Computed values

crystal & space group & functional & result \\
\hline
trigonal Ga3AlN3As & #156 & r2SCAN+SOC & theoretical electronic band gap 0.00 eV \\
Ta2CoNi3 & R-3m & r²SCAN & density of states within about 0.2 eV of the Fermi energy 1.160 states/eV per atom \\